Simulation summary

rev-vdW-DF2//r2SCAN+rVV10 run on amorphous SiO2 with a methylated surface, used as a model of SiOCH, having 2.8 Si-CH3 and 1.4 OH per square nanometer, bis(cyclopentadienyl)ruthenium adsorbed on a full inhibitor layer of butylphosphonic acid (bound by BuPO3H2 + OH* → PC4H10O3* + H2O; 0.7 per nm²), surface cell area 1.45 nm² (remark: not checked against measurements; one patch of a glass that a learned potential made; the slab may have a lower form) finished: E_ads of the molecule (negative = bound) = -0.67 eV